Simulation summary

Crystal  Space group  Theory  Result
TaNbCu2Al2  #38  r²SCAN  bandwidth of hyperbolic dispersion 0.00 eV; average interband contribution to Im(ε) in the 800–2500 nm range 50
Ca2Pt4AuGa3  #115  r²SCAN  DOS(E_F) 0.36 per eV per atom
Sc2Ru4Ga3  #12  r²SCAN  average atomic basin volume of scandium from Bader analysis 9.7 Å^3; average atomic basin volume of ruthenium from Bader analysis 18.9 Å^3; average atomic basin volume of gallium from Bader analysis 13.7 Å^3
NbS2  P-6m2  r2SCAN+rVV10 shifted to the HSE06 gap  theoretical absorption onset relative to the band gap 0.28 eV; direct absorption edge (α = 10 μm⁻¹) 0.76 eV; absorption coefficient at 589 nm from direct transitions 13 per μm; ideal solar cell efficiency η (thickness L = 0.5 μm, direct absorption) 11.1 %